DFT results

orthorhombic Y3Ru2Al9 (No. 71), neutral missing aluminum atom (10-fold site), 42-atom cell by r²SCAN => density of states within about 0.4 eV of the Fermi energy 0.444 states/eV per atom